With G0W0@r²SCAN, we obtain for Sr4Zr3O10 in Pbca a calculated excess of the least direct gap over the band gap by G0W0, before the exciton of 0.06 eV.
Calculations on SnGeO4 in No. 65 with G0W0@r²SCAN yield a calculated excess of the least direct gap over the band gap by G0W0, before the exciton of 0.00 eV.
Calculations on Cd2SiO4 (cadmium orthosilicate) in No. 70 with G0W0@r²SCAN yield a calculated excess of the least direct gap over the band gap by G0W0, before the exciton of 0.14 eV.
With G0W0@r²SCAN, we obtain for calcite-type aluminum orthoborate a calculated excess of the least direct gap over the band gap by G0W0, before the exciton of 0.13 eV.